DFT results

Calculations on CuSiAsS (space group R3m) with r2SCAN meta-GGA yield a volume per atom of 19.0 Å^3/atom.